crystal; space group; system; method; remark; highest zone-center phonon frequency [cm⁻¹]
TiPt5; Cmmm; -; SevenNet-0 (machine-learned potential); without LO-TO splitting; 168
ordered AlAs0.2Sb0.8; R3m; -; PBEsol; without LO-TO splitting; 353
MgAgInTe3; Cm; -; r²SCAN; without LO-TO splitting; 257
K2CdSiO4; I-4; -; r²SCAN; without LO-TO splitting; 880
Cs2K2Cd4AsP3; Cm; P = 0.5 GPa; r²SCAN; without LO-TO splitting; 300
MgPt5; Cmmm; -0.75% uniaxial strain along [100]; PBEsol; without LO-TO splitting; 300
PbCdSn2Se4; P2/m; [100] axis strained uniaxially by +1.5%; PET-MAD-S 1.6 (machine-learned potential); without LO-TO splitting; 147
Ir2CuAl; P4mm; -; PBEsol; without LO-TO splitting; 340